First-principles data

At the PBEsol ΔSCF on r²SCAN geometries level, an N atom (bonded to 5 Ti at 1.98 to 2.44 Å; 2.7 Å from the defect's centre; in the electrode's outer plane) at interstitial O (1.9 Å into the amorphous ZrO2 from the electrode's outer plane) in a stack of amorphous ZrO2 between TiN(001) electrodes with 5.2 more O per nm² (remark: atoms' shifts narrowly missed their lab check; one small model of the interface; includes a wider rearrangement of the stack) shows a core-level N 1s binding-energy shift (relative to the same atom without the defect) of -0.27 eV, an initial-state part of the N 1s shift (relative to the same atom without the defect) of -0.24 eV and a final-state (screening) part of the N 1s shift (relative to the same atom without the defect) of -0.03 eV.
At the r²SCAN+rVV10 on r²SCAN geometries level, decohesion between adjacent (101) planes in TiSi2 (titanium disilicide) in No. 70 (C54-type structure, setting with b < a < c, cleavage between layers 1.03 Å apart, Si termination on both faces) (remark: not checked against measurements) shows a relaxed work of separation (both faces together, in the 1×1 cell) of 4.48 J/m², a rigid work of separation (both faces together, unrelaxed) of 4.75 J/m² and a peak traction (in rigid separation, estimated at r2SCAN's peak opening) of 32.7 GPa.
According to GGA-PBEsol, Hf0.5Zr0.5O2:(In,Ta) in the polar Pca2₁ phase, on 6.25% and 6.25% of cation sites respectively (stress-free, one SQS (Hf14Zr14In2Ta2O64), homogeneous switching, polar layers become spacers and spacers become polar) (remark: not checked against measurements) has an energy of the reversed state relative to the start, with the dopants left in place of 0.5 meV per formula unit and a spontaneous polarization (half the charge switched along c) of 54.1 μC/cm².
According to DD-PBE0, N on O's site in amorphous In-Zn oxide (In:Zn = 2:1) (at an O site originally bonded to In at 2.13 Å, In at 2.17 Å, In at 2.18 Å, In at 2.24 Å) (remark: a learned potential made the glass; not checked against measurements, and a related check on crystals missed; one site in one model) has a transition level below conduction band (+1/-1) of 0.42 eV and a transition level above valence band (+1/-1) of 2.04 eV.
At the HSE level, the Σ13 (431)[-111] symmetric tilt grain boundary in rock-salt MgO (remark: not checked against measurements) shows a grain boundary energy of 2.416 J/m².
At the RPBE//rev-vdW-DF2 level, a (10-10) slab of Pd2Si (palladium silicide) in No. 189 (outer planes as cut: Pd/Pd/Si/Pd at depths of 0.0/1.2/1.5/1.9 Å) (remark: not checked against measurements) shows a work function of 4.34 eV. In experiments on Pd2Si (P-62m), the work function is 5.1 eV.
At the HISS level, oxygen vacancy near the Si4O5N2/Si(001) interface (2.8 Å from interface 1 in a-Si4O5N2, coordinated by 2 Si) (remark: one site in one model; includes a wider rearrangement of the stack; not converged with the cell's size; the same calculation in HSE06 missed its lab check) shows an effective correlation energy U (charge +1) of -0.37 eV.
At the PBE0-D3(BJ)/SMD//B3LYP-D4 level, the aqueous oxidation of the Ge-Si bond of Ge(SiH3)(OH)2-SiH3 (a cluster model of SiGe) by HO2⁻ (3 further explicit waters, etchant at 1 mol/L, multistep oxidation) (remark: this method missed its lab check) shows a Gibbs energy of the fourth transition state relative to the separated reactants (Ge-O forms and O-O breaks, 25 °C) of 27.6 kJ/mol and a Gibbs energy of the product complex relative to the separated reactants (25 °C) of -444.0 kJ/mol.
According to r²SCAN, Mo self-diffusion along the Σ7 (321)[-111] symmetric tilt grain boundary in bcc Mo (remark: this method missed its lab check) has an activation energy including any defect formation (along [-111]) of 2.26 eV, an activation energy including any defect formation (along [1-45]) of 3.28 eV and an activation energy in the easiest direction minus the bulk's of -2.15 eV.
According to ωB97M-V//r²SCAN+rVV10, hexafluorobutadiene adsorbed on hydroxylated wurtzite ZnO(10-10), with 3.0 terminal OH, 3.0 bridging OH and 3.0 H2O per nm² (coverage 0.75 per nm², intact) (remark: not checked against measurements; at best metastable, as a reacted form is lower in r2SCAN+rVV10) has an adsorption energy (negative if bound) of -0.51 eV.
At the r²SCAN on r²SCAN+rVV10 geometries level, a surface O atom (bonded to O and 3 Hf; 4.6 Å below the adsorbate-free surface's top heavy atom; one of 2 alike) beside reacted XeF2 (split into Xe (with no bond to the surface) and 2 × F (on Hf)) on amorphous HfO2 with 6.7 OH groups/nm² (at a coverage of 0.84/nm²) (remark: one small patch, and a learned potential made the glass; other products may be lower) shows a Bader charge of O (ground state) of -0.68 e and a range of the initial-state O 1s shifts over the like atoms (highest less lowest) of 0.29 eV.
At the r²SCAN+rVV10 level, the reaction Cl* + H* → HCl(g) (recombinative desorption) at two neighbouring top atoms (Ge-Cl and Ge-H) on otherwise H-passivated Si(111) surface (1.15 nm² slab cell) (remark: this method missed its lab check on barriers; a state with two lone dangling bonds may have a lower, spin-polarized form; the saddle may be that of another motion) shows an activation barrier of 2.22 eV, a reverse barrier (from the adsorbed products) of 0.03 eV and an overall barrier (largest rise from any state to a later one, desorption included) of 2.48 eV.
At the PBE0-D3(BJ)/SMD//B3LYP-D4 level, W-O cleavage by aqueous acetic acid in a WO2(OH)-OWO2OH cluster representing WO3 (3 additional explicit water molecules, 1 M etchant, pathway in which the metal first binds the incoming group) (remark: this method missed its lab check; no saddle was found, so a constrained structure stands in for it; includes the metal's uptake of water; the metal may hold too few waters; forms with a further bridge, which can be much lower, were left out) shows a Gibbs energy of the third transition state relative to the separated reactants (W-O breaks, 25 °C) of 23.4 kJ/mol.
At the harmonic transition-state theory on optB88-vdW//rev-vdW-DF2 level, the reaction TiCpCl* → TiCl* + (Cp)* on Al-terminated γ-TiAl(110) (remark: the same calculation in rev-vdW-DF2 missed its lab check on barriers; the saddle has no imaginary mode on a rigid slab) shows a log10 of the forward rate constant in s⁻¹ (200 °C) of -4.4, a log10 of the forward rate constant in s⁻¹ (300 °C) of -1.2, a log10 of the forward rate constant in s⁻¹ (400 °C) of 1.0 and a log10 of the backward rate constant in s⁻¹ (300 °C, per site at unit coverages) of 9.6.
According to r²SCAN+rVV10, the band of the rock of CH3 bonded to Si (the highest in wavenumber of 3 such; 2 modes per cell) at the reacting site after the step N-H* + SiMe2(NMe2)2 → N-SiMe2(NMe2)* + HNMe2 on β-Si3N4(0001) with surface densities of 6.0 nm⁻² for NH2 and 6.0 nm⁻² for NH (lateral cell size 1.5 nm²) (remark: not checked against measurements; the product may have lower forms) has an infrared intensity (per cell, field normal to the surface) of 1.3 km/mol.
According to PBEsol on r²SCAN geometries, Cu diffusing interstitially in Mo2C (dimolybdenum carbide) in No. 60 (setting with a shortest and b longest) (remark: not checked against measurements) has a migration barrier (along [001]) of 1.61 eV, a migration barrier (in all three dimensions) of 2.32 eV and a solution energy at the highest saddle (against bulk Cu) of 5.47 eV.